Simulation summary

According to DFT-r2SCAN, SrPd2In (P63/mmc) has an a-axis length of 4.619 Å, a c-axis length of 10.28 Å, a ρ_calc of 7.263 g/cm^3, an average nearest-neighbor distance of 2.815 Å and a shortest nearest-neighbor distance of 2.719 Å.
According to DFT-r2SCAN, Sn(Al) (4-fold site) in intermetallic Sr3Pd2Al9 (No. 71) (with 11.1% tin) has an a-axis length of 4.461 Å, a lattice constant b of 10.57 Å, a c-axis length of 12.88 Å, a doped-site bond distance d_avg, averaged over the 4 nearest neighbours of 2.833 Å and a ΔV_atom/V_atom of 2.852 %.
According to DFT-r2SCAN, Cd(Pd) in intermetallic Pd2AuAl (No. 123) (1 out of 16) has an a-axis length of 2.933 Å, a c-axis length of 7.133 Å, a doped-site bond distance d_avg, averaged over the 13 nearest neighbours of 2.893 Å and a ΔV_atom/V_atom of 1.468 %.
At the DFT-r2SCAN level, Ni(Co) in copper cobalt gallium oxide CuCoGaO4 (No. 74) (1 out of 4) (remark: not the ground state) shows an a-axis length of 5.834 Å, a lattice constant b of 5.893 Å, a c-axis length of 8.271 Å, a doped-site bond distance d_avg, averaged over the 4 nearest neighbours of 1.932 Å and a ΔV_atom/V_atom of -0.077 %.
At the r2SCAN+rVV10 level, γ-GaSe shows an a-axis length of 3.756 Å and a c-axis length of 24.09 Å. Measurements on GaSe (R3m) find a = 3.74, c = 23.86 Å (hexagonal, c = 23.86 polytype).
According to DFT-PBEsol, Er(Y) in yttrium zirconium nitride Y2Zr2N3 (No. 12) (with 16.7% erbium) has an a-axis length of 11.31 Å, a lattice constant b of 3.367 Å, a c-axis length of 5.714 Å, a doped-site bond distance d_avg, averaged over the 5 nearest neighbours of 2.420 Å and a ΔV_atom/V_atom of -0.318 %.
At the DFT-r2SCAN level, the cadmium mercury selenide Cd2HgSe3 (No. 146) shows an a-axis length of 7.535 Å and a c-axis length of 21.31 Å.
According to DFT-r2SCAN, Cd substituting for In (site 2 of 2) in ScIn2GaN4 (R3m) (1 in 8) has an a-axis length of 3.200 Å, a c-axis length of 31.20 Å, a doped-site bond distance d_avg, averaged over the 6 nearest neighbours of 2.361 Å and a ΔV_atom/V_atom of 0.332 %.